First-principles data

r2SCAN meta-GGA run on rock-salt NpS(001) slab, 13.5 Å film finished: calculated energy gap = 0.00 eV